Cu1 Pt6 Sb1 (P4/mmm) | r2SCAN | 5d orbital population per Pt atom (occupied states) 9.0 | barycentre of the filled part of the Pt 5d band referenced to the Fermi energy -3.37 eV | 3d orbital population per Cu atom (occupied states) 9.8 | barycentre of the filled part of the Cu 3d band referenced to the Fermi energy -1.92 eV | 5s orbital population per Sb atom (occupied states) 1.7 | barycentre of the filled part of the Sb 5s band referenced to the Fermi energy -9.84 eV
F4 Li1 Zn1 (P2_1/c) | r2SCAN | effective electron mass at 10° to the c direction 1.9 m_e | effective electron mass at 10° to the a* axis 5.7 m_e | m_e*[010] 6.0 m_e
Br1 Cl1 Mg1 (C2/m) | r2SCAN+rVV10 | 4p orbital population per Br atom (occupied states) 5.7 | centre of gravity of the occupied Br 4p states with respect to the top of the valence band -1.27 eV | 3p orbital population per Cl atom (occupied states) 5.7 | centre of gravity of the occupied Cl 3p states with respect to the top of the valence band -2.12 eV
Cm2WN4 (Fddd) | r2SCAN shifted to the HSE06 gap | refractive index n along [100] at λ = 589 nm 2.91 | refractive index n_b at 589 nm 2.93 | refractive index along the c axis at 589 nm 2.86
Cu1 Mg1 O2 (I4_1/amd) | r2SCAN | magnetization M 0.0 μB/atom
CsCrTe2 (R3m) | HSE06 | calculated electronic band gap 1.1 eV
F8 La2 Ra1 (C2/m) | HSE06 | calculated electronic band gap 9.0 eV
Cl8 Cs1 Tl2 W1 (P2/m) | r2SCAN+U+rVV10 | energy above the ground-state hull 108 meV/atom | ρ 4.54 g cm⁻³